Crystal; Symmetry; System; Functional; Remark; Result
the aqueous cleavage of the Si-O bond of Si(OH)F2-OSiH3 (a cluster model of SiO2) by water (helped by HF); -; 3 further explicit waters, etchant at 1 mol/L, associative path; r2SCAN-D4/SMD//B3LYP-D4; this method missed its lab check; "Gibbs energy of activation at 25 °C taken as the largest increase from the reactants or any preceding minimum 47.9 kJ mol⁻¹; lg(k/s⁻¹) per bond from Eyring theory at 25 °C and c(etchant) = 1 mol/L 4.4"
gas-phase dissociation SiF3(hfac) → SiF3 + hfac; -; hfac: hexafluoroacetylacetonato; ωB97M-V//ωB97X-D3(BJ); not checked against measurements; dissociation energy at 0 K 4.71 eV
reaction Zr(N(CH3)2)4* → Zr(CH3NCH2)(N(CH3)2)3* + H* on Si-terminated ZrSi2(021) (axes c < a < b); -; -; harmonic transition-state theory on rev-vdW-DF2; this method missed its lab check on barriers; "log10 k_fwd (s⁻¹) at 200 °C 4.1; log10 k_fwd (s⁻¹) at 300 °C 5.6; log10 k_fwd (s⁻¹) at 400 °C 6.6; log₁₀(k_−1/s⁻¹), reverse step, per site with θ = 1 for each reacting adsorbate, T = 300 °C -2.2; common logarithm of the reaction probability per molecule striking the surface from the gas at 300 °C 0.0"
cyclo[CCCH2CHCHCCHCH]* → cyclo[CCCH2CHCCCHCH]* + H* on Al/Ir-terminated IrAl(110); -; -; r2SCAN+rVV10//rev-vdW-DF2; the same calculation in rev-vdW-DF2 missed its lab check; intrinsic activation energy of the surface step, from the adsorbed reactant 1.11 eV
antipolar Pbca ZrO2 co-doped with 6.25% Al and 6.25% Y on the cation sublattice and charge-compensated by 3.12% vacancies on the O sublattice; -; fully relaxed Zr28Al2Y2O62 supercell, one special quasi-random structure; DFT-LDA; "not checked against measurements; a more distorted form of the stress-free polar phase is lower"; relative energy (polar Pca2_1 phase = 0) -22.9 meV per formula unit
Pb-substituted polar orthorhombic HfO2 with Pb on 3.12% of cation sites and 1.56% of the O sites vacant to compensate it; -; zero stress, single Hf31PbO63 SQS, single domain, axis 1 ∥ long axis, axis 3 ∥ P (fluorite reference); r2SCAN+rVV10; not checked against measurements; "e33 piezoelectric coefficient -1.33 C/m2; e31 piezoelectric coefficient -1.59 C/m2; e32 piezoelectric coefficient -1.56 C/m2; e15 piezoelectric coefficient -0.23 C/m2; e24 piezoelectric coefficient 0.61 C/m2"
*CH3CH → *CH3C + *H on t-WSi2(112) (tetragonal phase, Si-terminated); -; -; optB88-vdW//rev-vdW-DF2; "the same calculation in rev-vdW-DF2 missed its lab check; the surface itself rearranges"; intrinsic activation energy of the surface step, from the adsorbed reactant 0.78 eV
diamond cubic Si; Fd-3m; interstitial W, net spin 1 μB at charge +1 and 0 μB at charge 0; HISS; such values missed their lab check; "luminescence band width at 0 K for capture of an electron by the defect with charge +1 0.11 eV; free-to-bound emission linewidth at 0 K (hole capture in charge state 0) 0.12 eV"
cleavage of the Ge–O bond by aqueous F⁻ in the GeF3-OGe(OH)3 cluster model of GeO2; -; microsolvated by 3 extra waters, 1 mol/L etchant, associative route; r2SCAN-D4/SMD//B3LYP-D4; this method missed its lab check; "ΔG(TS4) vs. separated reactants (Ge–O cleavage, 25 °C) -62.6 kJ mol⁻¹; G_rel of the product complex (25 °C, reference: infinitely separated reactants) -91.6 kJ mol⁻¹"
atomic Cl/Pd(111), clean surface; -; adsorbate loading of 0.95 per nm²; r2SCAN+rVV10; this method missed its lab check; "binding energy to the surface (negative if bound) -3.45 eV; E(adsorbate/surface) − E(surface) − ½E(Cl2) -2.14 eV"
zinc blende AlN doped with 50% Y on the cation sites; -; fully relaxed Al24Y24N48 supercell, one special quasi-random structure; HSE06 on r2SCAN+rVV10 geometries; this method missed its lab check; calculated electronic band gap (counting any defect levels) 3.34 eV
amorphous HfO2 with 6.7 OH/nm²; -; "reaction C5H13O3Si* + H2 → C5H14O3Si + H* at a full inhibitor layer of trimethoxy(propyl)silane (bound by Si(nPr)(OMe)3 + H* → SiC5H13O2* + CH4O; 2.5 per nm²), cell footprint 1.19 nm²"; r2SCAN+rVV10; "this method missed its lab check on layers' densities and losses; one patch of a glass that a learned potential made; the reference surface relaxed to a lower form"; "reaction energy from the separated reactants to the adsorbed products 1.54 eV; reaction energy between isolated reactants and isolated products 2.75 eV; by-product desorption energy 1.21 eV"
Si(001)–SiO2 interface model 2; -; "regular Si-Si bond with added 2 H (charge 0; 1.3 Å into the Si from the interface; nearest its centre are Si at 0.7 Å, Si at 1.7 Å and O at 1.9 Å) in a stack"; PBEsol on HSE06 geometries; "atoms' shifts narrowly missed their lab check; one small model of the interface; atoms move off their sites; the named bond stays whole, and another breaks"; "defect-induced initial-state Si 2p CLS of a single atom at 3.2 Å from the centre of the defect 0.00 eV; defect-induced initial-state Si 2p CLS of a single atom at 3.3 Å from the centre of the defect 0.04 eV; defect-induced initial-state Si 2p CLS of a single atom at 3.4 Å from the centre of the defect 0.04 eV; initial-state Si 2p BE shift due to the defect for the atom with the lower of 2 distinct values 3.7 Å from its center -0.12 eV; defect-induced chemical shift of the silicon 2p binding energy (initial state, one atom, higher-valued of 2 environments at 3.7 Å from the defect centre) 0.09 eV; defect-induced initial-state O 1s CLS of a single atom at 3.7 Å from the centre of the defect 0.02 eV"
oxygen-vacancy–nitrogen complex near the interface of an amorphous HfO2 film on amorphous InGa3Zn2O8; -; 0.7 Å from interface 1 on the amorphous InGa3Zn2O8 side; TASK; "one site in one model; includes a wider rearrangement of the stack; the same calculation in HSE06 missed its lab check"; "thermodynamic transition level ε(+4/+3) relative to the valence band maximum of amorphous InGa3Zn2O8 1.30 eV; thermodynamic transition level ε(+3/+2) relative to the valence band maximum of amorphous InGa3Zn2O8 1.67 eV"
free-standing rock-salt (Fm-3m) MgO(210) slab with 19 cation layers; -; clean slab; r2SCAN+rVV10; "not checked against measurements; the k-mesh can miss a band edge"; "ionization energy averaged over both surfaces 5.61 eV; mean electron affinity of the two faces 1.73 eV; calculated electronic band gap (counting any surface states) 3.87 eV"
dehydrated amorphous SiO2 with 1.4 free OH groups per nm² and strained, exposed Si atoms; -; reaction SiH4 → SiH3* + H* (opening one of the surface's Si-O bonds), cell footprint 1.45 nm²; r2SCAN+rVV10; "one patch of a glass that a learned potential made; the slab has a lower form"; "q_Bader of the reacting O atom at the transition state -1.68 e; q_Bader of the reacting H atom at the transition state -0.75 e"
Ge–O bond cleavage in Ge(OH)3-OSiH3 (a cluster model of SiGe oxide) by aqueous H2PO4⁻; -; microsolvated by 3 extra waters, 1 mol/L etchant, associative route; ωB97M-V/C-PCM//B3LYP-D4; this method missed its lab check; "Gibbs energy of activation at 25 °C taken as the largest increase from the reactants or any preceding minimum 23.9 kJ mol⁻¹; lg(k/s⁻¹) per bond from Eyring theory at 25 °C and c(etchant) = 1 mol/L 8.6"
Al; Fm-3m; jump of one solute In atom into a neighboring Al vacancy, 2.83 Å jump with fractional vector 0, 0.5, 0.5; RPBE + a wind-force scattering model; the same calculation in r2SCAN missed its lab check; electron-wind parameter K = ρZ_wind for I ∥ jump vector, counted negative when the wind drives the atom along the electron flow -91 μΩ cm
B33 HfPt; -; b > c > a; r2SCAN + Boltzmann transport with electron-phonon scattering; "this method missed its lab check on Hall coefficients for a constant mean free path; the lattice has imaginary phonons at 295 K in one or more functionals"; "weak-field ordinary Hall coefficient at 295 K with the magnetic field along the a axis -5.09 ×10⁻¹⁰ m³/C; ordinary RH at 295 K (H ∥ b, low-field limit, negative if electron-like) -4.39 ×10⁻¹⁰ m³/C; low-field ordinary Hall coefficient RH at 295 K for B ∥ c -3.71 ×10⁻¹⁰ m³/C; directional mean of the ordinary Hall coefficient for ωcτ ≪ 1 at 295 K (RH < 0 for electrons) -4.40 ×10⁻¹⁰ m³/C; Hall mobility μH limited by electron-phonon scattering (T = 295 K, from orientationally averaged quantities) 23 cm²/(V s)"
titanium dibromide; P-3m1, no. 164; -; RPBE//rev-vdW-DF2; "not checked against measurements; has imaginary modes; open d shells are described poorly without a U"; ΔHf(298 K) from Ti(s) and Br2(g, 1 bar), harmonic approximation -0.949 eV per atom
Σ43 (335)[1-10] symmetric tilt grain boundary in fcc Cu; -; -; r2SCAN + Landauer transport; this method missed its lab check; "area-specific resistance 0.140 fΩ m²; average reflection probability R 13.6 %; G/A (Landauer) 0.9687 ×10¹⁵ S/m²"
zinc-blende SiGe; F-43m; Mn on Si's site, an ordered alloy, net spin 2 μB at charge +1 and 3 μB at charge 0; HISS + one-dimensional multiphonon theory with HSE06 coupling; "may be a broken-symmetry spin state; from an extrapolated curve; such values missed their lab check badly, and real capture can be far faster"; hole trapping cross-section at 300 K, direct multiphonon mechanism, trap charge 0 before capture 2.5e-15 cm²
non-crystalline SiBCN with 8 atom % H (represented by Si28B24N54C8H10); -; one triplet O2 molecule; transition-state theory on PBE0-D3(BJ) on r2SCAN+rVV10 geometries; "not checked against measurements; the glass is a bond-switching model; the search can miss sites where the gas takes an electron or reacts; may hold only below about 10^5 Pa; for the intact gas, which may also react with the glass; may be too low, as a cell with no path isn't counted; uncertain by an order of magnitude or more; a real film may be far more permeable; in some cells another electronic state may be lower, or the gas reacts beyond the saddle, or counted from a lower form of the glass, or the gas is partly an ion, which semilocal DFT favours, or some of the gas's spin passes to the glass"; common logarithm of the infinite-dilution permeability in mol m⁻¹ s⁻¹ Pa⁻¹ at T = 25 °C (median of 4 supercells) -36.8
bare (110) face of tungsten; -; "reaction [C5H14NSi]* + TaCl5 → Cl* + [C5H14NSi]TaCl4* at a full inhibitor layer of (dimethylamino)trimethylsilane (bound by SiMe3(NMe2) → SiC5H14N* + ½ H2; 2.0 per nm²), cell footprint 1.48 nm²"; rev-vdW-DF2//r2SCAN+rVV10; "not checked against measurements; other bonds change too"; reaction energy from the separated reactants to the adsorbed products -1.63 eV
N2O/c-TaN(100), clean surface, distorted; -; molecular adsorbate, areal density 0.65 nm⁻²; r2SCAN+rVV10; "the thin slab distorts; the surface is metastable, as it has a lower form; at best metastable, as a reacted form is lower in r2SCAN+rVV10"; "net QTAIM charge of the adsorbate -1.71 e; adsorption-induced work function change 0.67 eV"
BH3* dissociation to BH2* + H* on (CH3)3CN/Mo(110) with 1.7 (CH3)3CN species/nm²; -; 1.75 nm² of surface per periodic cell; harmonic transition-state theory on RPBE//rev-vdW-DF2; -; "log10 k_fwd (s⁻¹) at 200 °C 10.8; log10 k_fwd (s⁻¹) at 300 °C 11.3; log10 k_fwd (s⁻¹) at 400 °C 11.7; log₁₀(k_−1/s⁻¹), reverse step, per site with θ = 1 for each reacting adsorbate, T = 300 °C 7.6"
H atom elimination from gaseous CHF=CF upon electron capture to leave the C2F2⁻ anion; -; parent molecule: 1,2-difluorovinyl radical; PBE0-D3(BJ)//ωB97X-D3(BJ); not checked against measurements; 0 K thermochemical threshold energy 2.18 eV
O-adatom defect on free-standing monolayer SnS in the puckered phase; -; -; dielectric-dependent range-separated hybrid r2SCAN; a charge is only barely stable; "q at EF = E_VBM + Eg/2 0.00 e; highest stable charge state 2 e; lowest accessible stable charge state q -2 e"
gas-phase dissociative ionization e⁻ + butyrolactone → C4H5O2 (SMILES O=C1[CH]CCO1) + H⁺ + 2 e⁻; -; parent molecule: γ-butyrolactone; PBE0-D3(BJ)//ωB97X-D3(BJ); -; 0 K thermochemical threshold energy 17.48 eV
gaseous CBr⁺; -; singlet, cation of: bromomethylidyne radical; ωB97X-D3(BJ); -; C–Br separation 1.686 Å
bare (0001) face of ruthenium; -; reaction CF3COOH → O2CCF3* + H*, cell footprint 1.01 nm²; r2SCAN+rVV10; not checked against measurements; energy of the adsorbed products relative to the separated reactants, with surface annealing -2.29 eV
Er-substituted polar orthorhombic HfO2 with Er on 6.25% of cation sites and 1.56% of the O sites vacant to compensate it; -; film orientation (111), +2% biaxial strain, Hf30Er2O63 simulation cell, one quasi-random structure; DFT-LDA; not checked against measurements; "lattice parameter a 5.231 Å; b-axis length 5.033 Å; c-axis length 5.059 Å"